Compound & Symmetry & System & Functional & Remark & Result & experimental value \\
\hline
FeB-type TiSi & Pnma & (001) surface, 9.9 Å film & PBEsol & - & E_vac − E_F 4.1 eV & - \\
Cd₂BaSb₂ & - & (101̄1) surface slab, slab thickness of about 7 Å, indexed in the ordered cell, Ba atoms nearest the surface replaced with Ca & PBEsol & - & electron affinity 3.8 eV & - \\
TiO & P6₃/mmc & point defect Pb_Ti, substituted fraction x = 1/18 & PBEsol & - & lattice parameter along the a axis 2.791 Å; c-axis lattice parameter 5.810 Å; avg. dopant–NN distance (6 neighbors) 2.469 Å; relative variation of the volume per atom 4.771 % & - \\
BiSbS3 & P21/m & sheet, 3 layers & PBE+D3(BJ) & - & ⟨d_NN⟩ 2.666 Å; thickness between the outermost atoms 24.89 Å; average layer-to-layer distance 9.165 Å & - \\
TiAu₂MgGe₂ & R3m & point defect Sb_Ge (4-fold site), x_Sb = 25% & PBEsol & - & lattice parameter along the a axis 4.294 Å; c-axis lattice parameter 21.93 Å; avg. dopant–NN distance (4 neighbors) 2.772 Å; relative variation of the volume per atom 3.555 % & - \\
Sc₂O₂S & P6₃/mmc & point defect Ti_Sc, substituted fraction x = 1/12 & PBEsol & doubtful: the moment doesn't fit the electron count, so bands are partly filled on this k-mesh & net μ_spin per cell 0.874 μB; maximum site-projected spin moment 0.641 μB & - \\
In3Al2GaZn3O12 & Cm & - & PBEsol & doubtful: it includes the strain energy of another functional's geometry & ΔE_f -1.9 eV/atom & - \\
ordered SnS₀.₅Te₀.₅ & R3̄m & point defect Bi_Sn, substituted fraction x = 1/14 & PET-OMAD-S (machine-learned potential) & - & ΔE_sub 0.4 eV & - \\
SnZr₂TiS₈ & C2/m & - & PBEsol & - & cell volume per atom 22 A^3/atom & - \\
B2 RuSc (110) & - & slab thickness = 18.2 Å & optB86b-vdW & - & average DOS within approximately ±0.2 eV of the Fermi level 0.952 states/eV per atom & - \\
Ga₄PAs₂Sb & Pmm2 & - & GFN1-xTB (tight binding) & - & polycrystalline transverse sound velocity 2.469 km s⁻¹; elastic-constant Debye temperature T_D 281.3 K & - \\
GaSe & - & 2D form & PBEsol & - & calculated largest energy gap near the Fermi level 2.096 eV; calculated E_LUMO − E_HOMO 2.096 eV & - \\
AlSb & F-43m & (110) surface, 17.6 Å film & HSE06 & - & calculated band gap 1.3 eV & bulk AlSb (F-43m): band gap 1.65 eV (300 K) \\
SnGeSTe & R3m & - & PBE & doubtful: it includes the strain energy of another functional's geometry & ΔE_f -0.2 eV/atom & - \\
Ti₃CN₂ & C2/m & neutral point defect V_Ti (site 1 of 4), 36-atom supercell & r2SCAN & - & average DOS within approximately ±0.4 eV of the Fermi level 0.276 states/eV per atom & - \\
Si₃Ge₂Sn & Cm & - & HSE06 & - & calculated band gap 0.7 eV & - \\
Pb₃S₂Se (100) & C2/m & slab thickness = 12.9 Å & HSE06 & - & electron affinity 3.4 eV & - \\
Li3Al2 & - & (10-11) film, about 11 Å thick ({411} on the underlying cubic axes), with Cd for the outermost Li & PBEsol & - & E_vac − E_F 4.1 eV & - \\
ScInN2 & P4/mmm & (110) surface, 4.6 Å film & PBEsol & doubtful: the gap is so narrow that the bands may be crossed or inverted & calculated E_g (direct) 0.604 eV & - \\
ZnHgCdTe₃ & P3m1 & point defect Al_Cd, substituted fraction x = 1/4 & r2SCAN & - & calculated largest energy gap near the Fermi level 0.493 eV; calculated E_LUMO − E_HOMO 0.000 eV & - \\
AlRu & R3̄m & neutral point defect V_Al, (111) biaxial strain ε = +1%, 32-atom cell, Ru-rich limit & revPBE & doubtful: it includes the strain energy of another functional's geometry & formation energy 2.9 eV & - \\
LaRhGe3 & I4mm & (100) surface, 4.5 Å film & PBE & - & surface energy σ 1.0 J/m2 & - \\
Al₂O₃ & R3̄ & neutral point defect V_Al (site 3 of 3), supercell size: 40 atoms, chemical potential limit: O-rich & MACE-MPA-0 (machine-learned potential) & - & formation energy 3.3 eV & - \\
BN & F-43m & - & PET-OMAD-S (machine-learned potential) & - & K_0 364 GPa & bulk modulus 400 GPa (zinc blende, 300 K, adiabatic, derived from elastic constants) \\